PbH3BrClF [Pnma], external pressure of 1 GPa by r²SCAN+D3(BJ) -> hole eff. mass (directional harmonic avg.) 2.369 mₑ
KMnC3N3 [Fm-3m] by r2SCAN -> DOS near E_F (about ±0.4 eV) 0.212 states/eV per atom, spin polarisation near the Fermi level -100 %, maximum local spin moment 1.481 Bohr magnetons
BaCa3Ge4O12 [Pm], -3.6% biaxial strain in the (100) plane, other dimensions held by LDA -> computed direct gap E_g,dir 1.861 eV
Ba2RuMgN [P4/mmm] by r2SCAN -> elastic stiffness constant C33 241.4 GPa, elastic stiffness constant C44 23.82 GPa, ν (Hill average) 0.291, aggregate compressional wave velocity V_P 4.072 km/s, transverse acoustic velocity v_T in polycrystalline form 2.210 km/s, elastic Debye temperature θ_D 246.3 K
Ba5V5O14 [P-3m1] by PET-OMat-S (machine-learned potential) -> atomic volume 15.2 Å³ per atom
Sn2SeTe [Pmn2_1] by rev-vdW-DF2 -> computed band gap 0.31 eV
C16H11N3 [P-1] by r²SCAN+D3(BJ) (remark: doubtful) -> hole eff. mass (directional harmonic avg.) 2.824 mₑ
Cu2CoCrO4 [P-3m1], spin-parallel state by LDA+U -> net spin moment 0.38 μB per atom